Simulation summary

formula & space group & theory & result \\
\hline
Nb$_{2}$PtZn & Pmmm, No. 47 & DFT (r2SCAN) & elastic constant (C44) 121 GPa; elastic constant (C55) 27.7 GPa; elastic constant (C66) 135 GPa \\
EuAl$_{2}$Si$_{2}$ & P$\bar{3}$m1, No. 164 & DFT (r2SCAN) & elastic constant (C11) 141 GPa; elastic constant (C12) 42.9 GPa; elastic constant (C13) 31.7 GPa; elastic constant (C33) 102 GPa; elastic constant (C44) 44.8 GPa; elastic constant (C14) 11.6 GPa \\
Y$_{5}$Mo$_{2}$O$_{12}$ & Pmn2$_{1}$, No. 31 & r²SCAN+U & elastic constant (C44) 55.4 GPa; elastic constant (C55) 67.2 GPa; elastic constant (C66) 80.9 GPa \\
SrSiF & R$\bar{3}$m, No. 166 & DFT (r2SCAN) & elastic constant (C11) 129 GPa; elastic constant (C12) 45.1 GPa; elastic constant (C13) 33.9 GPa; elastic constant (C33) 106 GPa; elastic constant (C44) 44.2 GPa; elastic constant (C14) 9.9 GPa \\
PrNi$_{4}$Cd & F$\bar{4}$3m, No. 216 & DFT (r2SCAN) & elastic constant (C11) 195 GPa; elastic constant (C12) 103 GPa; elastic constant (C44) 61.4 GPa \\
La2Mg3Ag2 & C2/m & DFT (r2SCAN) & elastic constant (C46) 0.1 GPa \\
Y$_{4}$SbAs$_{2}$P & P2/m, No. 10 & r²SCAN+rVV10 & elastic constant (C44) 69.2 GPa; elastic constant (C55) 68.7 GPa; elastic constant (C66) 53.9 GPa; elastic constant (C15) -19.3 GPa; elastic constant (C25) 19.4 GPa; elastic constant (C35) 0.5 GPa \\
TiNi$_{4}$Ga$_{3}$ & P4/mmm, No. 123 & DFT (r2SCAN) & elastic constant (C11) 291 GPa; elastic constant (C12) 83.8 GPa; elastic constant (C13) 161 GPa; elastic constant (C33) 215 GPa; elastic constant (C44) 103 GPa; elastic constant (C66) 32.1 GPa \\